First-principles data

Formula	Case	Theory	Remark	Harmonic wavenumber [cm-1]
Ir(111) + 1/4 ML O (fcc hollows, 2×2)	gain peak (mostly the C-H stretch of CH bonded to two C and Ru; the lower in wavenumber of 2 such) in the infrared difference spectrum (after less before, reacting groups only, field normal to the surface, 20 cm-1 line width) of the step Ru(EtCp)2 → C14H17Ru* + H* (Ru(EtCp)2 dissociates at a C-H bond of an ethyl's CH3), in-plane cell area of 1.0 nm²	r2SCAN+rVV10	such values missed their lab check in r2SCAN+rVV10; the product may have lower forms	3145
low-cristobalite SiO2(101) (single-silanol coverage: 4.9 nm⁻²)	band of the Si-O stretch of OH bonded to Si (one mode per cell) at the reacting site after the step O-H* + Hf(OEt)4 → O-Hf(OEt)3* + EtOH, in-plane cell area of 1.6 nm²	rev-vdW-DF2	such values missed their lab check in r2SCAN+rVV10; the product may have lower forms	938